Simulation summary

formula, system, theory, remark, energy to desorb the etch product [eV]
fluorinated α-Al2O3(0001) with 15.3 F/nm², "reaction Al(hfac)* + 2 F* → Al vacancy + AlF2(hfac)(g) at a top Al atom (originally bonded to 3 O and 3 F), 1.37 nm^2 surface supercell", HSE06-D3(BJ)//r²SCAN+rVV10, not checked against measurements; a state may be metastable, 2.07
5-coordinate surface site on α-AlF3(01-12), "reaction Al(NH2)3* → Al vacancy + Al(NH2)3(g) at a top Al atom (originally bonded to 5 F), 1.92 nm^2 surface supercell", HSE06-D3(BJ)//r²SCAN+rVV10, not checked against measurements; a state may be metastable, 5.48
amorphous HfO2 with 6.7 F per nm², "reaction Hf(NH3)2* + 4 F* → Hf vacancy + HfF4(NH3)2(g) at a top Hf atom (originally bonded to 5 F and 1 O), 1.19 nm² cell", HSE06-D3(BJ)//r²SCAN+rVV10, "not checked against measurements; a state may be metastable; one patch of a glass that a learned potential made; the surface is metastable, as it has a lower form", 4.29
HfF4 (100) with one HfF4 unit added, "reaction Hf(hfac)3* + F* → HfF(hfac)3(g) at the added Hf atom (originally bonded to 6 F), 1.52 nm^2 surface supercell", HSE06-D3(BJ)//r²SCAN+rVV10, not checked against measurements; a state may be metastable; crowded by its periodic images, 1.76
NiCl2 (10-14) surface, "reaction Ni(CF3COO)2* → Ni vacancy + Ni(CF3COO)2(g) at a top Ni atom (originally bonded to 5 Cl), 1.44 nm^2 surface supercell", r²SCAN+rVV10, not checked against measurements; another spin state is close in energy, 3.33
β-ZrF4(100) with one added ZrF4 unit, "reaction Zr(NMe2)2* + 2 F* → ZrF2(NMe2)2(g) at the added Zr atom (originally bonded to 6 F), 1.54 nm² cell", RPBE//r²SCAN+rVV10, not checked against measurements; a state may be metastable, -0.21